The (001) surface of RbBa2Ta3O10 [P4/mmm] was studied in r2SCAN+rVV10, where its electron affinity at the semilocal level equals 2.80 eV and its ionisation potential from a semi-local functional equals 5.24 eV.
Within HSE06, magnesium zinc oxide (Mg2ZnO3) [Immm, no. 71] (remark: or more) is found to have a minimum vertical separation between the two lowest conduction bands near the CBM (HSE06) of 3 eV and a min[E_CB2(k) − E_CB1(k)] for k near the CBM (HSE06, up to 5 eV) of 5.00 eV.